## Ca4Ru2O9 (P21/c)
r²SCAN results
remark: without LO-TO splitting
highest zone-center phonon frequency: 762 cm-1

## Sr10MgRu4O20 (I4/m)
r²SCAN results
remark: without LO-TO splitting
highest zone-center phonon frequency: 802 cm-1

## Sr2Rh5B4 (Fmmm)
r²SCAN results
remark: without LO-TO splitting
highest zone-center phonon frequency: 668 cm-1

## CaAs2O6 (P-31m)
r²SCAN results
remark: without LO-TO splitting
highest zone-center phonon frequency: 758 cm-1

## BaSr5S6 (C2/m)
r2SCAN+rVV10 results
remark: without LO-TO splitting
highest zone-center phonon frequency: 253 cm-1

## palladium pyrophosphate (C2/c)
r²SCAN results
remark: without LO-TO splitting
highest zone-center phonon frequency: 1180 cm-1

## GaSe2 (Pm)
r2SCAN+rVV10 results
remark: has imaginary modes; without LO-TO splitting
highest zone-center phonon frequency: 291 cm-1

## RbEuSiS4 (P212121)
r2SCAN+rVV10 results
remark: without LO-TO splitting
highest zone-center phonon frequency: 541 cm-1

## YBiO4 (C2/c)
r²SCAN results
remark: without LO-TO splitting
highest zone-center phonon frequency: 641 cm-1

## ErPS (Pnma)
r²SCAN results
remark: without LO-TO splitting
highest zone-center phonon frequency: 409 cm-1

## FeGeOSe (Pca21)
r2SCAN+rVV10 results
remark: has imaginary modes; without LO-TO splitting
highest zone-center phonon frequency: 529 cm-1

## Mg2ScNbO6 (R3)
r²SCAN results
remark: without LO-TO splitting
highest zone-center phonon frequency: 772 cm-1

## BiFeF6 (R-3)
r2SCAN+U results
remark: without LO-TO splitting
highest zone-center phonon frequency: 565 cm-1

## InAl3Te4 (P63mc)
r2SCAN+rVV10 results
remark: without LO-TO splitting
highest zone-center phonon frequency: 434 cm-1

## LiLa2SbO6 (P21/c)
r²SCAN results
remark: without LO-TO splitting
highest zone-center phonon frequency: 660 cm-1

## YZnPO (R-3m)
r²SCAN results
remark: without LO-TO splitting
highest zone-center phonon frequency: 468 cm-1